Calculated properties

4H-silicon carbide, Cl_C–H_i complex, 4H polytype, charge -1, C1 but nearly Cs symmetry, local vibrational mode: the 2nd highest of 3 by r2SCAN meta-GGA -> harmonic wavenumber 1424 cm-1, harmonic wavenumber (D in place of the defect's H) 1054 cm-1
α-cristobalite SiO2(101) with 4.9 single silanols per nm², band of the C-C stretch of CH bonded to two C and Hf (mixed with the rock of CH3 bonded to N; skeletal bend at Hf bonded to five C, two N and O; the lower in wavenumber of 2 such; one mode per cell) at the reacting site before the step O-Hf(C5H5)(NMe2)2* → O-HfH(C5H5)(NMe2)* + MeN=CH2 (earlier: HfCp(NMe2)3 binds at O-H and loses NMe2 as HNMe2), 1.6 nm² cell by r2SCAN+rVV10 (remark: such values missed their lab check in r2SCAN+rVV10) -> harmonic wavenumber 1148 cm-1, harmonic wavenumber with D in place of H 1089 cm-1
otherwise H-covered Si(110), band of the rock of SiH3 bonded to Si (2 modes per cell) at the reacting site before the step SiH3* → SiH* + H2(g) (at two bonded surface atoms (Si-SiH3 and Si-H)), 1.3 nm² cell by rev-vdW-DF2 -> harmonic wavenumber (intensity-weighted mean) 506 cm-1
β-Si3N4(0001) surface terminated with 6.0 NH2 and 6.0 NH per nm², band of the scissor of NH2 bonded to Si (4 modes per cell) at the reacting site before the step N-H* + SiMe3(NMe2) → N-SiMe2(NMe2)* + CH4, 1.5 nm² cell by DFT (PBEsol) (remark: such values missed their lab check in r2SCAN+rVV10) -> harmonic wavenumber (intensity-weighted mean) 1442 cm-1
hydroxylated monoclinic HfO2(-111) slab carrying 2.3 bridging and 2.3 terminal OH groups per square nanometer, band of the antisymmetric C-H stretch of CH3 bonded to C (2 modes per cell) at the reacting site after the step O-H* + ZnEt2 → O-ZnEt* + C2H6, 1.3 nm² cell by r2SCAN+rVV10 (remark: such values missed their lab check in r2SCAN+rVV10; the product may have lower forms) -> harmonic wavenumber (intensity-weighted mean) 3036 cm-1, anharmonic wavenumber (Morse estimate) 2904 cm-1, harmonic wavenumber with D in place of H 2246 cm-1
wurtzite GaN (P63mc), Ge on Ga's site next to interstitial H, charge 0, Cs symmetry, local vibrational mode: the 3rd highest of 3 by HSE06 at r2SCAN's lattice -> harmonic wavenumber 1273 cm-1
2H-tungsten diselenide, point defect O_Se, 2H polytype, at the measured lattice, charge 0, C3v symmetry, local vibrational mode: the 2nd highest of 3, 2-fold degenerate by HSE06 hybrid DFT -> harmonic wavenumber 496 cm-1
hydroxyl-covered monoclinic ZrO2(-111) with 4.5 bridged OH groups per nm², band of the rock of CH3 bonded to Si (mixed with the antisymmetric Si-C stretch of CH3 bonded to Si; the 3rd highest in wavenumber of 3 such; 2 modes per cell) at the reacting site after the step O-H* + SiMe3(NMe2) → O-SiMe3* + HNMe2, 1.3 nm² cell by DFT (PBEsol) (remark: such values missed their lab check in r2SCAN+rVV10; the product may have lower forms) -> harmonic wavenumber (intensity-weighted mean) 657 cm-1
sapphire (alumina), C_Al–C_O complex, charge -1, C1 symmetry, local vibrational mode: the 3rd highest of 3 by r2SCAN meta-GGA (remark: its lab check passed, but had no case like this; may lie within the host's longitudinal optical band) -> harmonic wavenumber 911 cm-1, harmonic wavenumber (¹³C in place of ¹²C at both of the defect's C) 902 cm-1
Ge(100)-(2×1), with one OH and one H on each dimer, and every OH on the same side of the row, band of the Hf-N stretch of N bonded to two C and Hf (mixed with the rock of CH3 bonded to N; skeletal bend at N bonded to two C and Hf; the 2nd highest in wavenumber of 3 such; one mode per cell) at the reacting site after the step O-H* + Hf(NEtMe)4 → O-Hf(NEtMe)3* + HNEtMe, 1.3 nm² cell by r2SCAN+rVV10 (remark: the product may have lower forms) -> harmonic wavenumber 517 cm-1, harmonic wavenumber with D in place of H 463 cm-1
AlN(10-10) slab with a single H adsorbed on every top-layer N and a single NH2 on every top-layer Al, band of the symmetric N-H stretch of weakly hydrogen-bonded NH2 bonded to Al and Mo (one mode per cell) at the reacting site after the step N-H* + MoO2Cl2 → N-MoO2Cl* + HCl, 0.9 nm² cell by r2SCAN+rVV10 (remark: the product may have lower forms) -> harmonic wavenumber 3375 cm-1, harmonic wavenumber with D in place of H 2444 cm-1
ordered Hf0.5Zr0.5O2 (#7), point defect N_i, polar orthorhombic phase, Hf and Zr in alternate (001) planes, charge 0, at a 3-fold site of O, C1 symmetry, local vibrational mode: the only one, mainly a stretch of O-N by r2SCAN meta-GGA (remark: its lab check passed, but had no case like this) -> harmonic wavenumber 1140 cm-1, harmonic wavenumber (¹⁵N in place of ¹⁴N at the defect's N) 1118 cm-1, harmonic wavenumber (¹⁸O in place of ¹⁶O at an O 1.35 Å from the defect's N) 1113 cm-1
molybdenite (molybdenum disulfide) (#194), H_i–H_i complex, 2H polytype, at the measured lattice, charge 0, Ci symmetry, local vibrational mode: the 3rd highest of 4, mainly a rattling of the whole H2 molecule by DFT (PBEsol) -> harmonic wavenumber 611 cm-1
gaseous NFCl2, name: dichlorofluoroamine by ωB97X-D3(BJ) -> harmonic wavenumber (mode 1 of 6 in ascending order) 295 cm-1, harmonic wavenumber (mode 2 of 6 in ascending order) 370 cm-1, harmonic wavenumber (mode 3 of 6 in ascending order) 459 cm-1, harmonic wavenumber (mode 4 of 6 in ascending order) 657 cm-1, harmonic wavenumber (mode 5 of 6 in ascending order) 784 cm-1, harmonic wavenumber (mode 6 of 6 in ascending order) 931 cm-1
2H-tungsten disulfide (#194), point defect H_i, 2H polytype, at the measured lattice, charge -1, Cs symmetry, local vibrational mode: the 3rd highest of 4, a bend or wag of H across its bond to S by HSE06 hybrid DFT -> harmonic wavenumber 754 cm-1
bare Ru(0001) surface, band of the C-H stretch of CH bonded to two C and Ru (the lower in wavenumber of 2 such; 2 modes per cell) at the reacting site after the step aniline → NHPh* + H* (aniline dissociates at a bond to H), 1.0 nm² cell by rev-vdW-DF2 (remark: such values missed their lab check in r2SCAN+rVV10; the product may have lower forms) -> harmonic wavenumber (intensity-weighted mean) 2987 cm-1
gaseous InBr2⁺, singlet, cation of: indium dibromide by ωB97X-D3(BJ) -> harmonic wavenumber (mode 1 of 4 in ascending order) 70 cm-1, harmonic wavenumber (mode 2 of 4 in ascending order) 70 cm-1, harmonic wavenumber (mode 3 of 4 in ascending order) 249 cm-1, harmonic wavenumber (mode 4 of 4 in ascending order) 391 cm-1
bare Mo(110) surface, band of the up-and-down vibration of H bonded to three Mo (mixed with the in-plane vibration of H bonded to three Mo; 2 modes per cell) at the reacting site after the step H2 → H* + H* (H2 dissociates at a bond to H), 1.1 nm² cell by DFT (PBEsol) (remark: such values missed their lab check in r2SCAN+rVV10; the product may have lower forms) -> harmonic wavenumber (intensity-weighted mean) 1177 cm-1
zinc oxide (ZnO), Al_Zn–N_O complex, charge 0, Cs symmetry, local vibrational mode: the 3rd highest of 9 by RPBE at r2SCAN's lattice (remark: its lab check passed, but had no case like this) -> harmonic wavenumber 654 cm-1
ZnTe (F-43m), N on Te's site next to interstitial H, charge 0, C3v symmetry, local vibrational mode: the 3rd highest of 5, 2-fold degenerate by RPBE at r2SCAN's lattice -> harmonic wavenumber (64-site cell, one k-point) 474 cm-1